DFT results

| formula | symmetry | system | theory | electron affinity [eV] |
|---|---|---|---|---|
| CsAgF3(100) surface | I4/mcm | F termination above CsAgF, from the bulk band edges | r2SCAN | 6.31 |
| BaTe3 | P-421m | (100) surface, ending in Te over BaTe, from the bulk band edges | r2SCAN+rVV10 | 4.34 |
| Sr4As2O | I4/mmm | (103) surface, ending in half a plane of Sr over As, from the bulk band edges | HSE06 | 0.36 |
| K2NaTlO3(001) surface | P2_1/c | O termination above 2 K, from the bulk band edges | r2SCAN | 3.06 |
| WMoF6(0001) surface | R-3 | a half-occupied layer of Mo termination above 3 F, from the bulk band edges | HSE06 | 2.86 |
| Sr2SnO4 | Cmce | (110) surface, ending in O over O and Sr, from the bulk band edges | r2SCAN | 2.26 |
| LaMg2NbN4(230) surface | Pmn2_1 | a half-occupied layer of La2Mg4Nb2N6 termination above N, from the bulk band edges | HSE06 | 0.19 |
| Na2AuBi(310) surface | Cmcm | Bi termination above Na, from the bulk band edges | r2SCAN+rVV10 | 3.12 |
| CaMg5As4 | P-3m1 | (10-10) surface, ending in half a plane of Mg2As2 over half a plane of Mg2As2 and CaMg, from the bulk band edges | r2SCAN | 3.61 |
| YSc3(BO3)4(010) surface | P-1 | 2 O termination above YScB2O2, from the bulk band edges | r2SCAN | 2.39 |
| tetragonal SrZrO3(110) surface | - | O termination above Zr2O2, from the bulk band edges | r2SCAN | 1.72 |
| K4SrU3O12 | Im-3m | (100) surface, ending in O over SrU3O8, from the bulk band edges | HSE06 | 2.40 |
| Bi6MgNb3O18(100) surface | P1 | O termination above Bi, O and NbO2, from the bulk band edges | r2SCAN | 6.19 |
| α-As2Te3(001) surface | - | As termination above Te, from the bulk band edges | HSE06 | 4.12 |
| BaLaCuTe3(101) surface | Pnma | Cu termination above Te and Te, from the bulk band edges | HSE06 | 4.22 |
| Sr2ZnGe2O7 melilite(100) surface | - | a half-occupied layer of ZnO termination above O, from the bulk band edges | HSE06 | 2.31 |
| AgV(SO4)2(10-14) surface | R-3 | O termination above O and O, from the bulk band edges | HSE06 | 4.52 |
| Hg2GeO4(111) surface | Fddd | Hg termination above O, from the bulk band edges | r2SCAN | 5.46 |
| Zn2TeSe(30-1) surface | Cm | ZnTeSe (out of Zn3Te2Se2) termination above Zn, from the bulk band edges | r2SCAN+rVV10 | 3.94 |
| Sr6GaN5(10-12) surface | P6_3/mcm | Sr termination above N, from the bulk band edges | HSE06 | 1.44 |
| SrO2(010) surface | Pnma | SrO2 termination above SrO2, from the bulk band edges | HSE06 | 0.55 |
| KC6HO4Cl2·2H2O(011) surface | P2_1/c | H (out of CHO) termination above O (out of CHO), H2Cl (out of C2H2OCl), H, a half-occupied layer of O, C2O (out of C2H2OCl), HO, CH (out of CHO), C, 2 O, HO, C2HCl, CO (out of CHO) and KO, from the bulk band edges | r2SCAN+rVV10 | 4.40 |
| trirutile-type NiSb2O6(100) surface | - | 3 O termination above NiSb2, from the bulk band edges | r2SCAN+U | 6.69 |
| beta-Zn2V2O7 | C2/m | (021) surface, ending in O over O, from the bulk band edges | HSE06 | 5.24 |
| CaAg2(CO3)2(0001) surface | R-3 | Ag termination above CO3, from the bulk band edges | r2SCAN | 3.83 |
| C26H36Cd2N2S6(010) surface | P-1 | 2 H termination above H, from the bulk band edges | HSE06 | 1.13 |
| YScO3(10-10) surface | P6_3cm | O termination above YScO, O and YScO3, from the bulk band edges | HSE06 | 1.04 |
| Hf2NiRuSb2(001) surface | I-42d | Ni (out of NiRu) termination above Hf2Sb2, from the bulk band edges | r2SCAN | 3.58 |
| CaAl2As2O7(10-11) surface | R32 | a half-occupied layer of Ca termination above O, from the bulk band edges | HSE06 | 0.79 |
| gamma-Ni2SiO4(100) surface | - | a half-occupied layer of Ni2O4 termination above Si, Ni2O4, Si, Ni2O4, Si, Ni2O4 and Si, from the bulk band edges | r2SCAN+U | 3.74 |
| perovskite YCrO3(001) surface | - | 2 O termination above O, from the bulk band edges | HSE06 | 1.65 |
| TlAlBr4(001) surface | P2/c | a half-occupied layer of Tl termination above Br, from the bulk band edges | r2SCAN+rVV10 | 2.18 |